Calculated properties

When monoclinic Sr2ThLi2S5 (space group #12) is calculated with HSE06, the mean distance from the Li site to its 4 nearest neighbours is 2.503 Å.

We ran r2SCAN on monoclinic Li3AgBr3I (space group #8) and found that its mean distance from the Li site to its 4 nearest neighbours is 2.596 Å.